Calculated properties

With transition-state theory on r²SCAN+rVV10, we obtain for the reaction O-H* + MoCl5 → O-MoCl4* + HCl on α-cristobalite SiO2(101) with 4.9 single silanols per nm² (1.63 nm² cell, gas at 10 Pa) (remark: this method missed its lab check on sticking probabilities; a higher saddle may lie on the way; includes a surface proton's move) a log10 of net reaction events per site per second at 150 °C, disregarding competing reactions of 4.2, a log10 of net reaction events per site per second at 250 °C, disregarding competing reactions of 4.1, a log10 of net reaction events per site per second at 350 °C, disregarding competing reactions of 4.1 and a log10 of net reaction events per site per second at 450 °C, disregarding competing reactions of 4.0. With HSE06 on r²SCAN geometries, we obtain for an O atom (bonded to 1 In and 3 Zn; to 1 In and 2 Zn without the defect; 2.49 Å from the defect) at interstitial H (charge +1; as a hydroxyl; nearest metals Ga at 2.5 Å, In at 2.7 Å, Zn at 3.0 Å, In at 3.2 Å and Ga at 3.6 Å) in amorphous InGaZnO4 cooled from the melt at 270 K/ps (remark: such values missed their lab check; a learned potential made the glass) a ¹⁷O QCC (C_Q) of 3.51 MHz. With ωB97M-V//PBE0-D3(BJ), we obtain for the gas-phase reaction Si(vinyl)4 → SiH(vinyl)3 + C2H2 (remark: not checked against measurements) a reaction enthalpy at 298 K of 182.1 kJ/mol, a ΔG (298 K, 1 bar) of 141 kJ/mol, a ΔG (500 K, 1 bar) of 112 kJ/mol and a ΔG (700 K, 1 bar) of 82 kJ/mol. With ωB97M-V//ωB97X-D3(BJ), we obtain for the gas-phase ion-pair formation e⁻ + Ni(dmamp)2 → Ni(dmamp)⁻ + dmamp⁺ (rearranged) + e⁻ (dmamp: 1-dimethylamino-2-methyl-2-propoxo) (remark: not checked against measurements; a ground state's spin is unsure) a 0 K thermochemical threshold energy of 8.94 eV. Calculations on a Ga atom (neighbours O at 1.81, 1.84 and 1.95 Å; nearest metal Zn at 2.95 Å; 1.67 Å from the defect) with the most spin in its sphere at an O vacancy (charge +1; the missing O was bonded to 1 In, 2 Ga and 1 Zn; nearest metals Ga at 1.7 Å, Zn at 2.0 Å, Ga at 2.3 Å, In at 2.4 Å and Ga at 3.5 Å) in amorphous InGaZnO_x (In/Ga/Zn molar ratio 1/4/1) with HSE06 on r²SCAN geometries (remark: not checked against measurements; a learned potential made the glass; this method's Ga and In couplings were 30 to 70% too small in two measured radicals; the isotropic part lacks core polarization; this form is never the stable one in HSE06) yield an isotropic component of the ⁶⁹Ga hyperfine coupling tensor of 1767 MHz, a ⁶⁹Ga principal hyperfine coupling (smallest in magnitude) of 1693 MHz, an intermediate-magnitude principal value of the ⁶⁹Ga hyperfine tensor of 1694 MHz and a principal ⁶⁹Ga HFCC (largest in magnitude) of 1914 MHz. Calculations on substitutional As on the Si site 3.1 Å below the Ni-terminated δ-Ni2Si(100) surface (indices refer to a cell with b < a < c) with rev-vdW-DF2 (remark: run without spin, though it may be magnetic) yield a vertical position of As above the clean surface's outermost atoms of -3.04 Å, an As off-centering distance of 0.04 Å, a distance from the arsenic atom to its nearest nickel neighbor of 2.34 Å, a Bader net atomic charge Q(As) of -0.05 e and a maximum host-atom displacement of 0.14 Å. Calculations on a substitutional cadmium impurity at the gallium site in wurtzite gallium(III) nitride (defect charge -1, conc. 1E20 cm-3, w/o free-carrier scattering, directional avg.) with PBEsol (partly with r²SCAN force constants) + T-matrix and Boltzmann transport (remark: the same calculation in r2SCAN missed its lab check on dopants that give free carriers; the defect's scattering is probably a little low) yield a κ_lat at 300 K with the defect modeled as a pure force-constant perturbation of 146 W/m·K. Calculations on [Co(CH2N5)(H2O)5]²⁺(aq) (octahedral, quintet, ligand bound by 1 ring N; ligand, in any protonation state: 5-aminotetrazolate) with B3LYP-D4/C-PCM with no outer waters (remark: a ligand is largely a radical, so the oxidation state is only formal) yield a d(Co–N_ring) of 2.127 Å, a min. Co–water bond length of 2.099 Å and a largest Co–Ow bond distance of 2.169 Å.